We ran harmonic transition-state theory on r²SCAN+rVV10//rev-vdW-DF2 on the reaction SiCl4* → SiCl3* + Cl* on Si-terminated CoSi2(111) precovered with 3.4 acac per nm² (1.49 nm² cell, acac: acetylacetonate) (remark: the same calculation in rev-vdW-DF2 missed its lab check on clean surfaces' barriers; the layer has a lower arrangement that the search missed; the barrier may be too high, as the path starts above the reactants' lowest state; the surface itself rearranges; counts from the reactant's rearranged layer; the top may be too high, as its layer is in a higher form than the reactant's; the barrier may be too low, as DFT didn't follow the whole path; may be too fast, as any rise to the separated fragments isn't counted) and found that its log10 of the reactive sticking coefficient at 300 °C, neglecting site blocking by the layer is -19.8.

We ran harmonic transition-state theory on RPBE//rev-vdW-DF2 on the reaction Ru(C2H5)Cp(CO)2* → Ru(C2H5)(CO)2* + (Cp)* on Ru(10-15) precovered with 4.1 C2H5 per nm² (surface cell area 1.69 nm²) (remark: the barrier may be far too high, as the path may not begin at the reactant's lowest pose; the saddle has no imaginary mode on a rigid slab; any barrier to entering the layer is left out; DFT didn't follow the whole path; may be too fast, as any rise to the separated fragments isn't counted) and found that its log10 of the reactive sticking coefficient at 300 °C, neglecting site blocking by the layer is -27.9.

When the reaction Si3H8* → SiH3SiH2* + SiH3* on Si-terminated TaSi2(10-12) precovered with 3.9 N(CH3)2 per nm² (1.53 nm² cell) is calculated with harmonic transition-state theory on RPBE//rev-vdW-DF2 (remark: the surface itself rearranges; the layer rearranges into a higher form than its reference, and a lower one may exist; only an estimate, as no saddle converged), the log10 of the reactive sticking coefficient at 300 °C, neglecting site blocking by the layer is -29.9.

We ran harmonic transition-state theory on RPBE//rev-vdW-DF2 on the reaction Al(N(CH3)2)3* → Al(N(CH3)2)2* + N(CH3)2* on Al-terminated θ-CuAl2(001) precovered with 2.2 hfac per nm² (1.83 nm² cell, hfac: hexafluoroacetylacetonate) (remark: the layer has a lower arrangement that the search missed; the surface itself rearranges; the layer rearranges into a higher form than its reference, and a lower one may exist; the search may have missed a lower arrangement of the layer; may be too fast, as any rise to the separated fragments isn't counted) and found that its log10 of the reactive sticking coefficient at 300 °C, neglecting site blocking by the layer is -40.0.

We ran harmonic transition-state theory on rev-vdW-DF2 on adsorbed cyclo[C(CH3)(SiI3)CHCHCHCH] → adsorbed methylcyclopentadienyl + adsorbed SiI3 on HfSi(210), Si-terminated, axes b < c < a (remark: this method missed its lab check on barriers; it probably has a faster way to split; further bonds break past the saddle) and found that its log10 of the reactive sticking probability at 300 °C is 0.0.

When the step CH3CH2OH* → CH2CH2OH* + H* on hfac-precovered Rh(111) (1.3 hfac/nm²) (1.57 nm² cell, hfac: hexafluoroacetylacetonate) is calculated with harmonic transition-state theory on optB88-vdW//rev-vdW-DF2 (remark: the same calculation in rev-vdW-DF2 missed its lab check on clean surfaces' barriers; any barrier to entering the layer is left out), the log10 of the reactive sticking coefficient at 300 °C, neglecting site blocking by the layer is -0.1.

We ran harmonic transition-state theory on rev-vdW-DF2 on the reaction MoH2Cp2* → MoH2(Cp)* + (Cp)* on Si-terminated tetragonal MoSi2(112) precovered with 19.4 Mo per nm² (surface cell area 1.65 nm²) (remark: this method missed its lab check on clean surfaces' barriers; the surface itself rearranges; may be too fast, as any rise to the separated fragments isn't counted; DFT didn't follow the whole path) and found that its log10 of the reactive sticking probability at 300 °C is 0.0.

When the reaction Co(acac)3* → Co(acac)2* + acac* on Co/Si-terminated CoSi(100) precovered with 2.6 CH3 per nm² (1.56 nm² cell, acac: acetylacetonate) is calculated with harmonic transition-state theory on rev-vdW-DF2 (remark: this method missed its lab check on clean surfaces' barriers; the surface itself rearranges; any barrier to entering the layer is left out; DFT didn't follow the whole path; an earlier saddle may be higher; may be too fast, as any rise to the separated fragments isn't counted), the log10 of the reactive sticking coefficient at 300 °C, neglecting site blocking by the layer is -2.5.

We ran harmonic transition-state theory on rev-vdW-DF2 on the reaction Ir(MeCp)(cod)* → Ir(cod)* + (MeCp)* on Ir(111) precovered with 7.4 O per nm² (1.61 nm² cell, cod: 1,5-cyclooctadiene) (remark: this method missed its lab check on clean surfaces' barriers; any barrier to entering the layer is left out; DFT didn't follow the whole path; may be too fast, as any rise to the separated fragments isn't counted) and found that its log10 of the reactive sticking coefficient at 300 °C, neglecting site blocking by the layer is -6.4.

We ran harmonic transition-state theory on rev-vdW-DF2 on the reaction Rh(CH2CHCH2)(CO)2* → Rh(CO)2* + CH2CHCH2* on Si-terminated MnP-type RhSi(011) (axes b < a < c) precovered with 7.6 Cl per nm² (surface cell area 1.58 nm²) (remark: this method missed its lab check on clean surfaces' barriers; the barrier may be too high, as the path starts above the reactants' lowest state; the layer rearranges into a higher form than its reference, and a lower one may exist; may be too fast, as any rise to the separated fragments isn't counted) and found that its log10 of the reactive sticking coefficient at 300 °C, neglecting site blocking by the layer is -2.3.

When bond cleavage in SiH2I2* giving SiHI2* + H* on Si-terminated C54-TiSi2(111) after preadsorption of 10.3 Cl atoms nm⁻² (surface cell area 1.36 nm²) is calculated with harmonic transition-state theory on optB88-vdW//rev-vdW-DF2 (remark: the same calculation in rev-vdW-DF2 missed its lab check on clean surfaces' barriers; the layer has a lower arrangement that the search missed; the surface itself rearranges; counts from the reactant's rearranged layer; may include a further rebuilding of the surface; the barrier may be too low, as DFT didn't follow the whole path), the log10 of the reactive sticking coefficient at 300 °C, neglecting site blocking by the layer is -12.7.

When Mo(N(CH3)2)4(a) → Mo(N(CH3)2)3(a) + N(CH3)2(a) on Mo(321) at an H precoverage of 10.8 nm⁻² (surface cell area 1.67 nm²) is calculated with harmonic transition-state theory on RPBE//rev-vdW-DF2 (remark: may be too fast, as any rise to the separated fragments isn't counted), the log10 of the reactive sticking coefficient at 300 °C, neglecting site blocking by the layer is -16.9.

When the reaction SiF4* → SiF3* + F* on Si-terminated Mo3Si(110) precovered with 14.8 F per nm² (surface cell area 1.35 nm²) is calculated with harmonic transition-state theory on rev-vdW-DF2 (remark: this method missed its lab check on clean surfaces' barriers; the layer has a lower arrangement that the search missed; the barrier may be too high, as the path starts above the reactants' lowest state; the surface itself rearranges; counts from the reactant's rearranged layer; the top may be too high, as its layer is in a higher form than the reactant's; may include a further rebuilding of the surface), the log10 of the reactive sticking coefficient at 300 °C, neglecting site blocking by the layer is -25.0.

When the reaction SiH3N(CH3)2* → SiH2N(CH3)2* + H* on Si-terminated IrSi(011) (axes b < a < c) precovered with 2.5 CH2CHCH2 per nm² (surface cell area 1.57 nm²) is calculated with harmonic transition-state theory on rev-vdW-DF2 (remark: this method missed its lab check on clean surfaces' barriers; the layer rearranges into a higher form than its reference, and a lower one may exist; any barrier to entering the layer is left out; may be too fast, as any rise to the separated fragments isn't counted), the log10 of the reactive sticking coefficient at 300 °C, neglecting site blocking by the layer is -4.3.

We ran harmonic transition-state theory on r²SCAN+rVV10//rev-vdW-DF2 on the reaction Ru(C6H6)(chd)* → Ru(cyclo[CCHCHCHCHCH])(chd)* + H* on Al-terminated RuAl(100) precovered with 22.3 Ru per nm² (1.61 nm² cell, chd: 1,3-cyclohexadiene) (remark: the same calculation in rev-vdW-DF2 missed its lab check on clean surfaces' barriers; the barrier may be far too high, as the path may not begin at the reactant's lowest pose; the program warned about an electronic state; the search may have missed a lower arrangement of the layer; a lower path, on which other bonds change too, may exist; the barrier may be too low, as DFT didn't follow the whole path; may be too fast, as any rise to the separated fragments isn't counted) and found that its log10 of the reactive sticking probability at 300 °C is 0.0.

When the reaction SiH3CH3* → CH3* + SiH3* on Si-terminated PtSi(011) (axes b < a < c) precovered with 5.1 F per nm² (surface cell area 1.58 nm²) is calculated with harmonic transition-state theory on optB88-vdW//rev-vdW-DF2 (remark: the same calculation in rev-vdW-DF2 missed its lab check on clean surfaces' barriers), the log10 of the reactive sticking coefficient at 300 °C, neglecting site blocking by the layer is -18.5.

We ran harmonic transition-state theory on rev-vdW-DF2 on SiH3Cl(ads) → SiH2Cl(ads) + H(ads) on Si-terminated NiSi2(111), CH2CHCH2-precovered at 5.2 nm⁻² (surface cell area 1.15 nm²) (remark: this method missed its lab check on clean surfaces' barriers; the layer has a lower arrangement that the search missed; the surface itself rearranges; the layer rearranges into a higher form than its reference, and a lower one may exist; the search may have missed a lower arrangement of the layer) and found that its log10 of the reactive sticking coefficient at 300 °C, neglecting site blocking by the layer is -13.0.

We ran harmonic transition-state theory on r²SCAN+rVV10//rev-vdW-DF2 on H2O* → OH* + H* on O-precovered, Si-terminated tetragonal WSi2(112) (14.5 O/nm²) (surface cell area 1.24 nm²) (remark: the same calculation in rev-vdW-DF2 missed its lab check on clean surfaces' barriers; the layer has a lower arrangement that the search missed; the surface itself rearranges; the layer rearranges into a higher form than its reference, and a lower one may exist; may include a further rebuilding of the surface; any barrier to entering the layer is left out; only an estimate, as no saddle converged) and found that its log10 of the reactive sticking coefficient at 300 °C, neglecting site blocking by the layer is -1.8.

When the reaction Al(CH3)2Cl* → Al(CH3)2* + Cl* on Al/Ir-terminated IrAl(110) precovered with 3.9 Al per nm² (1.02 nm² cell) is calculated with harmonic transition-state theory on r²SCAN+rVV10//rev-vdW-DF2 (remark: the same calculation in rev-vdW-DF2 missed its lab check on clean surfaces' barriers; may be too fast, as any rise to the separated fragments isn't counted), the log10 of the reactive sticking probability at 300 °C is 0.0.

We ran harmonic transition-state theory on rev-vdW-DF2 on the reaction Al(C2H5)3* → Al(C2H5)2* + C2H5* on Al/Sc-terminated Al3Sc(111) precovered with 2.5 (Cp) per nm² (surface cell area 2.03 nm²) (remark: this method missed its lab check on clean surfaces' barriers; any barrier to entering the layer is left out; may be too fast, as any rise to the separated fragments isn't counted) and found that its log10 of the reactive sticking coefficient at 300 °C, neglecting site blocking by the layer is -1.5.

We ran harmonic transition-state theory on optB88-vdW//rev-vdW-DF2 on cleavage of AlCl3* into AlCl2* and Cl* on NiAl(110) with Al/Ni termination and 3.7 preadsorbed Cp per nm² (surface cell area 1.64 nm²) (remark: the same calculation in rev-vdW-DF2 missed its lab check on clean surfaces' barriers; the saddle has no imaginary mode on a rigid slab; any barrier to entering the layer is left out; may be too fast, as any rise to the separated fragments isn't counted) and found that its log10 of the reactive sticking coefficient at 300 °C, neglecting site blocking by the layer is -5.1.

We ran harmonic transition-state theory on r²SCAN+rVV10//rev-vdW-DF2 on the reaction HCl* → Cl* + H* on Ni-terminated δ-Ni2Si(100) (axes b < a < c) precovered with 2.9 PF3 per nm² (1.05 nm² cell) (remark: the same calculation in rev-vdW-DF2 missed its lab check on clean surfaces' barriers; any barrier to entering the layer is left out) and found that its log10 of the reactive sticking coefficient at 300 °C, neglecting site blocking by the layer is 0.0.